First-principles data

compound & space group & case & theory & remark & result \\
\hline
Si(nPr)Cl3 adsorbed on Si(100)-(2×1), with one Cl on each dimer atom & - & coverage 0.85 per nm², intact & HSE06-D3//r2SCAN+rVV10 & not checked against measurements & electronic adsorption energy ΔE$_{ads}$, exothermic negative -0.47 eV \\
2H-aluminium nitride & - & C-vacancy pair (C$_{\mathrm{N}}$–V$_{\mathrm{N}}$), charge -1, spin 1/2, about Cs symmetry, nucleus: N with 4 Al at 1.86 to 1.91 Å, 1.9 Å from the atom with the most spin, mean of 2 alike & PBEsol on HSE06 geometries & the sign means little, as η is near 1 & C$_{Q}$(¹⁴N) 0.29 MHz \\
reaction Co(Me-amd)2* + H* → Co(Me-amd)* + HMe-amd* on Si-terminated CoSi2(111) & - & HMe-amd: N,N'-dimethylacetamidine, Me-amd: N,N'-dimethylacetamidinate & rev-vdW-DF2 & this method missed its lab check & E$_{a}$ relative to separately adsorbed reactants 0.78 eV \\
non-crystalline In-Ga oxide of metal composition In:Ga = 1:5 & - & Ga atom (bonded to 4 O; 3.77 Å from the defect) at an O vacancy (charge +2; the missing O was bonded to 3 Ga; nearest metals Ga at 2.0 Å, Ga at 2.1 Å, Ga at 2.5 Å, In at 3.0 Å and Ga at 3.3 Å) & HSE06 on r2SCAN geometries & such values missed their lab check; a learned potential made the glass & C_Q(⁷¹Ga) -22.6 MHz \\
amorphous Si$_{3}$N$_{4}$ film surface with NH$_{2}$ and NH site densities of 4.3 and 4.3 nm⁻², respectively & - & (benzene)(1,3-cyclohexadiene)ruthenium adsorbed on a full inhibitor layer of acetic acid (bound by AcOH + NH2* → C2H3O2* + NH3; 4.3 per nm²), 1.16 nm² cell & rev-vdW-DF2//r2SCAN+rVV10 & not checked against measurements; one patch of a glass that a learned potential made; the slab has a lower form & non-dissociative adsorption energy (negative if bound) -0.71 eV \\
reaction CrO$_{2}$Br$_{2}$(g) + e⁻ → CrOBr$_{2}$⁻(g) + O(g) & - & - & PBE0-D3(BJ)//ωB97X-D3(BJ) & not checked against measurements; the double hybrid and the other functionals disagree & thermochemical threshold at 0 K 0.59 eV \\
the gas-phase reaction CH2CCH2 → CH2CCH + H & - & - & r2SCAN+rVV10//PBE0-D3(BJ) & - & molar enthalpy of reaction at 298 K 363.4 kJ/mol \\
cubic Al$_{3}$Sc (scandium trialuminide) & #221 & Li on the Al site & r²SCAN & - & q$_{Bader}$(Li) 0.83 e; local magnetic moment on Li 0.0 Bohr magnetons; relaxation volume ΔV$_{rel}$ 2.1 Å^3; shortest lithium-aluminum distance 2.86 Å; shortest lithium-scandium distance 2.93 Å \\
wurtzite zinc(II) oxide & #186 & C on the O site, charge -1, spin 1/2, about C1 symmetry, nucleus: Zn with 1 C at 1.95 Å and 3 O at 1.99 to 2.03 Å, 1.95 Å from the atom with the most spin & r2SCAN on HSE06 geometries & - & zinc-67 nuclear quadrupole coupling constant (NQCC) -18.1 MHz; atomic spin population (Voronoi partitioning) 0.051 electrons \\
Σ59 (3 3 10)[1-10] symmetric tilt grain boundary in bcc Nb & - & - & r²SCAN & - & minimum Nb-Nb distance 2.44 Å \\
CH$_{3}$CH$_{2}$OH* → CH$_{3}$CH$_{2}$O* + H* on ethylbenzene-precovered Ru(0001) (1.3 molecules/nm²) & - & 1.59 nm² cell, PhEt: ethylbenzene & harmonic transition-state theory on rev-vdW-DF2 & this method missed its lab check on clean surfaces' barriers & log10(k$_{1}$/s⁻¹), forward step, T = 200 °C 7.8; log10(k$_{1}$/s⁻¹), forward step, T = 300 °C 8.8; log10(k$_{1}$/s⁻¹), forward step, T = 400 °C 9.4; 300 °C reverse rate constant per site at unit coverages, log10(k/s⁻¹) 2.3 \\
the gas-phase dissociation GaCl(NMe2)2⁻ → GaCl(NMe2)⁻ + NMe2 & - & - & ωB97M-V//ωB97X-D3(BJ) & not checked against measurements & dissociation energy (T = 0 K) 1.31 eV \\